Computed values

At the r2SCAN+rVV10 level, Hf2ZrTi2N5 (space group Imm2) shows an average DOS within approximately ±0.2 eV of the Fermi level of 0.349 states/eV per atom.
At the LDA level, B2 MgAu (space group Pm-3m) shows an average DOS within approximately ±0.2 eV of the Fermi level of 0.273 states/eV per atom and an average electron speed at the Fermi level of 13.83 10⁵ m/s.
At the LDA level, a sheet of VCl3 (space group R-3) (1 layer) shows an average DOS within approximately ±0.2 eV of the Fermi level of 1.010 states/eV per atom, a spin polarization around the Fermi energy of 100 % and a highest spin magnetic moment among all atomic sites of 1.778 μB.
According to LDA, ordered Zr0.5Ti0.5Si (010) (space group Pmc2_1) (slab thickness = 10.2 Å) has an average DOS within approximately ±0.2 eV of the Fermi level of 0.708 states/eV per atom.
According to PBE+rVV10L, VWSi4 (010) (space group Cmmm) (slab thickness = 11.7 Å) has an average DOS within approximately ±0.2 eV of the Fermi level of 0.590 states/eV per atom.
According to vdW-DF-cx, ordered Hf0.5Zr0.5N (11-20) (space group P-6m2) (slab thickness = 4.7 Å) has an average DOS within approximately ±0.2 eV of the Fermi level of 0.630 states/eV per atom.
At the GGA-PBEsol level, the (10-11) surface of AlB2-type NbB2 (space group P6/mmm) (4.2 Å film) shows an average DOS within approximately ±0.2 eV of the Fermi level of 0.279 states/eV per atom.
According to revPBE, fcc Co (111) (slab thickness = 10.2 Å) has an average DOS within approximately ±0.2 eV of the Fermi level of 1.096 states/eV per atom, a spin polarization around the Fermi energy of -73.30 % and a highest spin magnetic moment among all atomic sites of 1.856 μB.
At the LDA level, the (100) surface of Zr2Si (space group I4/mcm) (13.1 Å film) shows an average DOS within approximately ±0.2 eV of the Fermi level of 0.730 states/eV per atom.
According to GGA-PBE, FeCo2 (space group P-3m1) has an average DOS within approximately ±0.2 eV of the Fermi level of 1.024 states/eV per atom, an average electron speed at the Fermi level of 3.012 10⁵ m/s, a spin polarization around the Fermi energy of -49.22 % and a highest spin magnetic moment among all atomic sites of 2.353 μB.
At the GGA-PBEsol level, the (001) surface of HfZr2N3 (space group Immm) (19.3 Å film) shows an average DOS within approximately ±0.2 eV of the Fermi level of 0.389 states/eV per atom.
At the PBE+D3(BJ) level, a 2D form of HfSTe (space group P3m1) (5-layer stack) shows an average DOS within approximately ±0.2 eV of the Fermi level of 0.225 states/eV per atom.